Computed values

NH2NH adsorbed on Ir(111) precovered with 7.8 F per nm², 1.03 nm² cell by r2SCAN+rVV10//rev-vdW-DF2 (remark: the same calculation in rev-vdW-DF2 missed its lab check on clean surfaces) => formation energy (against NH3(g) and H2(g)) -0.96 eV, change in adsorption energy from the clean surface (positive if weaker) -1.24 eV
Ir(CO) adsorbed on Si-terminated IrSi(011) (axes b < a < c) by rev-vdW-DF2 (remark: this method missed its lab check) => formation energy (against Ir(s), CH4(g), H2O(g) and H2(g)) 1.47 eV